Calculated properties

HSE06 run on Hf3 Mg1 N1 (space group Pm3̄m) finished: average DOS within approximately ±0.2 eV of the Fermi level = 0.516 states/eV per atom
HSE06+D3(BJ) run on Br2 Cl1 I1 (space group C2/m) (remark: doubtful: it relaxed to a cell whose proportions differ from the given one's by over 8%) finished: E_form = -0.32 eV atom⁻¹